We ran DFT-HSE06 on the lithium manganese arsenide LiMnAs in P4/nmm, no. 129 and found that its theoretical least direct gap is 1.90 eV and its density is 4.04 g/cm³. Experiment gives LiMnAs (P4/nmm) a density of 4.02 g/cm³ (LiMnP type, measured density).

We ran DFT-r2SCAN on intermetallic LuThPd$_2$ in Pmc2$_1$, no. 26 and found that its volume is 22.7 Å³ per atom.

We ran DFT-r2SCAN on Fe$_2$Li$_2$Sb$_3$O$_{12}$ in P2, no. 3 and found that its formation energy is -1.65 eV per atom.

We ran r2SCAN+U on the iron chromium oxide Fe$_3$Cr$_7$O$_{16}$ in P1, no. 1 and found that its largest atomic moment is 3.91 μB, its magnetisation is 0.63 T and its lead of parallel spins over the best other order is -78 meV per magnetic atom.